Compound  Case  Functional  Remark  Result
amorphous Sn5Ge26Se69  -  r2SCAN  a learned potential made the glass  static dielectric constant 9.485
Ni59Fe17Co6P18 glass  -  r2SCAN  a learned potential made the glass  harmonic heat capacity (500 K) 0.452 J/(g K); harmonic heat capacity (600 K) 0.457 J/(g K)
amorphous Zn54Ge26W20 oxide  -  r2SCAN+rVV10  a learned potential made the glass  harmonic heat capacity (100 K) 0.201 J/(g K); harmonic heat capacity (150 K) 0.282 J/(g K); harmonic heat capacity (200 K) 0.342 J/(g K); harmonic heat capacity (250 K) 0.388 J/(g K); harmonic heat capacity (300 K) 0.422 J/(g K); harmonic heat capacity (400 K) 0.469 J/(g K)
amorphous Si0.83La0.1Al0.07O0.555N0.906  -  r2SCAN+rVV10  a learned potential made the glass  density 3.38 g/cm³
amorphous Si0.65Y0.27Al0.08O1.327N0.332  -  r2SCAN+rVV10  a learned potential made the glass  harmonic heat capacity (100 K) 0.216 J/(g K); harmonic heat capacity (150 K) 0.341 J/(g K); harmonic heat capacity (200 K) 0.444 J/(g K); harmonic heat capacity (250 K) 0.529 J/(g K); harmonic heat capacity (300 K) 0.599 J/(g K); harmonic heat capacity (400 K) 0.701 J/(g K)
amorphous Zr16.67Si16.67O66.67  O vacancy defect, arithmetic mean over sites  HSE06  this method failed its lab check; a learned potential made the glass  transition level above valence band (+2/+1) 4.34 eV; transition level below conduction band (+2/+1) 1.23 eV; transition level above valence band (+1/0) 3.73 eV; transition level below conduction band (+1/0) 1.83 eV; transition level above valence band (0/-1) 5.02 eV; transition level below conduction band (0/-1) 0.55 eV
amorphous Si37Ge23Te40  -  r2SCAN+rVV10  a learned potential made the glass  harmonic heat capacity (500 K) 0.308 J/(g K); harmonic heat capacity (600 K) 0.311 J/(g K)
amorphous 51.5Al2O3·39.4SiO2·9.1TiO2  -  r2SCAN  a learned potential made the glass  formation energy -3.057 eV/atom
amorphous Si2N2O  Ni on Si's site, mean over sites  HSE06  this method failed its lab check in oxides; a learned potential made the glass; only 1 of 6 sites gave a value  effective correlation energy U (charge -1) 0.72 eV
amorphous 74.9HfO2·17Al2O3·8.2ZrO2  -  r2SCAN with HSE06's shift  a learned potential made the glass  calculated Tauc gap 5.474 eV; refractive index at 633 nm 2.018
amorphous As36Te64  -  r2SCAN with HSE06's shift  a learned potential made the glass  refractive index at 1550 nm 4.533
amorphous Ge49Te11Se40  -  r2SCAN+rVV10  a learned potential made the glass; this method failed its lab check; its conductivities tend to be low  Allen-Feldman thermal conductivity at 300 K 0.193 W/(m K); thermal diffusivity at 300 K 0.133 mm²/s
amorphous As22Te38Se40  -  r2SCAN+rVV10  a learned potential made the glass  density 5.017 g/cm³; Young's modulus 17.525 GPa; mean coordination 2.292; mean bond length 2.567 Å; formation energy 0.046 eV/atom
amorphous 42.3Al2O3·20.3B2O3·37.4SiO2  -  r2SCAN+rVV10  a learned potential made the glass; this method failed its lab check; its conductivities tend to be low  Allen-Feldman thermal conductivity at 300 K 0.939 W/(m K); thermal diffusivity at 300 K 0.468 mm²/s
amorphous 63TiO2·21.9Nb2O5·15.1Ta2O5  -  r2SCAN+rVV10  a learned potential made the glass  density 4.99 g/cm³
amorphous 56.2Al2O3·29.7TiO2·14.1MgO  -  r2SCAN+rVV10  a learned potential made the glass  electronic dielectric constant 3.31; static dielectric constant 11.9